Formula & Case & Theory & Remark & Result \\
\hline
bare Mo(110) & trimethylgallium adsorbed on a full inhibitor layer of (dimethylamino)trimethylsilane (bound by SiMe3(NMe2) → SiC5H14N* + ½ H2; 2.0 per nm²), 1.54 nm² cell, gas at 10 Pa & transition-state theory on optB88-vdW//r2SCAN+rVV10 & not checked against measurements; it binds more strongly between the inhibitors; rates may be too high at low temperature; with estimated vibrations & log₁₀ of the equilibrium fractional surface coverage of the undissociated molecule at 250 °C, reactions excluded -7.9 \\
zincblende SiGe & C$_\text{i}$, an ordered alloy, charge +1, spin 1/2, about C2v symmetry, nucleus: Si with 4 Ge at 2.33 to 2.41 Å, 3.49 Å from the atom with the most spin, mean of 2 alike & r2SCAN on HSE06 geometries & sensitive to the k-mesh & spin density integrated over the atom's Voronoi cell 0.033 electrons \\
Ru(0001), with a quarter layer of O in hcp hollows (2×2), after adsorbing 4.0 Cl per nm² & reaction HCl(g) → Cl(surface) + 1/2 H2(g), 1.01 nm² cell & rev-vdW-DF2//r2SCAN+rVV10 & r2SCAN+rVV10 missed its lab check; a rebuilt layer, which a real surface needn't reach & average reaction energy from zero to this coverage -1.26 eV \\
OH-terminated wz-CoO(0001), 5.7 bridge-bonded OH per nm², a model for cobalt's native oxide & H2 adsorbed on a full inhibitor layer of acetic acid (bound by AcOH + OH* → C2H3O2* + H2O; 5.7 per nm²), A = 1.40 nm² per cell & r2SCAN+rVV10 & - & interatomic distance of the closest molecule–surface hydrogen–hydrogen pair 2.44 Å; Bader net charge of the adsorbate 0.00 e \\